First-principles data

Formula & Space group & Case & Method & Remark & γ$_{surf}$ [J/m^2] \\
\hline
(110) CuPtSb surface & F-43m & film 12.9 angstroms in thickness & AM05 & doubtful: it includes the strain energy of another functional's geometry & 1.04 \\